First-principles data

| Formula | Case | Method | Remark | Result |
|---|---|---|---|---|
| gas-phase oxygen atom transfer reaction Ni(PF<sub>3</sub>)<sub>3</sub> + N<sub>2</sub>O → NiO(PF<sub>3</sub>)<sub>3</sub> + N<sub>2</sub> | - | ωB97M-V//ωB97X-D3(BJ) (ωB97X-V for some structures) | this method missed its lab check on transition metals' reaction enthalpies; a species has a lower, rearranged form; a species is a high-lying triplet, not what would really form | molar reaction enthalpy Δ<sub>r</sub>H at T = 298 K -43.2 kJ/mol; Gibbs free energy of reaction at 100 °C and 1 bar -50.8 kJ/mol; Gibbs free energy of reaction at 200 °C and 1 bar -52.5 kJ/mol; Gibbs free energy of reaction at 300 °C and 1 bar -54.2 kJ/mol; Gibbs free energy of reaction at 400 °C and 1 bar -56.0 kJ/mol |
| O interstitial in amorphous In-Zn-O (In:Zn = 2:1) | at a site where it rests at charge 0 as a peroxide ion, with O bonded to Zn at 2.08 Å, In at 2.18 Å, In at 2.44 Å, and O bonded to In at 2.26 Å, In at 2.27 Å | DD-PBE0 | a learned potential made the glass; not checked against measurements, and a related check on crystals missed; one site in one model; includes a lasting rearrangement of the glass | trap depth E<sub>c</sub> − E<sub>t</sub> (0/2-) 1.08 eV; trap level E<sub>t</sub> − E<sub>v</sub> (0/2-) 1.51 eV |